Calculated properties

[PBEsol+D3] HgCd2SSe2 [P3m1, No. 156]: bulk elastic modulus = 59 GPa
[SevenNet-0 (machine-learned potential)] Zn5MgS6 [C2/m, No. 12]: bulk elastic modulus = 80 GPa
[DFT-PBEsol] YWO4 [Cmmm, No. 65]: bulk elastic modulus = 193 GPa
[DFT-PBEsol] YSc4 [I4/mmm, No. 139]: bulk elastic modulus = 51 GPa
[rVV10] HfZr3Se6Te2 [P3m1, No. 156]: bulk elastic modulus = 33 GPa
[PET-OMat-S (machine-learned potential)] Cu8Ag [I4/mmm, No. 139]: bulk elastic modulus = 133 GPa
[SevenNet-l3i5 (machine-learned potential)] HfTa2NbC4 [P4/mmm, No. 123]: bulk elastic modulus = 296 GPa
[PET-MAD-S 1.6 (machine-learned potential)] RaMg2S2O [Immm, No. 71]: bulk elastic modulus = 72 GPa
[SevenNet-l3i5+D3(BJ) (machine-learned potential)] YInO2S [P4mm, No. 99]: bulk elastic modulus = 83 GPa
[optB88-vdW] CsLi2ScBr6 [R-3, No. 148]: bulk elastic modulus = 18 GPa
[DFT-HSE06] MoNiGe [P-6m2, No. 187]: bulk elastic modulus = 229 GPa
[MACE-MPA-0 (machine-learned potential)] Nb3TiCN2 [Immm]: bulk elastic modulus = 276 GPa